Within r2SCAN meta-GGA, MoSi2-type Hf<sub>2</sub>Cu is found to have a principal component of the electric field gradient at the hafnium site of -1.06 ×10²¹ V/m², a Hf quadrupolar asymmetry parameter η<sub>Q</sub> of 0.00, a magnitude of the Hf quadrupole coupling constant of 86.3 MHz, a highest Hf NQR frequency of 18.5 MHz, a principal component of the electric field gradient at the copper site of -4.03 ×10²¹ V/m² and a Cu quadrupolar asymmetry parameter η<sub>Q</sub> of 0.00.
Within r2SCAN+rVV10, Cs<sub>3</sub>Ac<sub>2</sub>NpSe<sub>6</sub> in C2/m, no. 12 is found to have a principal component of the electric field gradient at the actinium site of 12.4 ×10²¹ V/m² and an Ac quadrupolar asymmetry parameter η<sub>Q</sub> of 0.05.
Within r2SCAN meta-GGA, Cu<sub>2</sub>P<sub>3</sub>O<sub>10</sub> in P2<sub>1</sub>/m, no. 11 is found to have a Cu 3d orbital occupancy per atom of 9.0, an occupied Cu 3d band centre relative to E<sub>F</sub> of -3.17 eV, a P 3p orbital occupancy per atom of 1.1, an occupied P 3p band centre relative to E<sub>F</sub> of -6.26 eV, an O 2p orbital occupancy per atom of 5.0 and an occupied O 2p band centre relative to E<sub>F</sub> of -3.88 eV.
HfTi2N in Cmmm was studied in r2SCAN meta-GGA, where its mean atomic volume equals 14.8 Å³ per atom.